Compound  Space group  Case  Functional  Isomer shift against InSb (Sb) [mm/s]  Quadrupole coupling (Sb) [mm/s]  Field gradient Vzz (Sb) [×10²¹ V/m²]  Field gradient's asymmetry (Sb)
BaCdSbF  P4/nmm  121Sb Mössbauer spectrum  r2SCAN+rVV10  0.51  -1.37  3.11  0.00
Pd₂SbO₆  P4₂/mnm  121Sb Mössbauer spectrum  r2SCAN meta-GGA  6.10  -2.22  5.07  0.78
Hf₂Ru₅B₂Sb  P4/mbm  121Sb Mössbauer spectrum  r2SCAN meta-GGA  3.74  -6.48  14.8  0.00
ScZrSb  I4/mmm  121Sb Mössbauer spectrum  r2SCAN meta-GGA  2.12  0.20  -0.46  0.00
Ti₄C₂SbAs  P6̄m2  121Sb Mössbauer spectrum  r2SCAN meta-GGA  -0.15  12.30  -28.1  0.00
La₈Bi₄SbTe₃  R3̄m  121Sb Mössbauer spectrum  r2SCAN+rVV10  1.15  0.78  -1.77  0.00
Rh₃SbTe  Pmc2₁  121Sb Mössbauer spectrum  r2SCAN meta-GGA  1.69  -9.17  20.9  0.08
Sc6FeSb2  P-62m  121Sb Mössbauer spectrum  r2SCAN meta-GGA  1.80  0.12  -0.28  0.00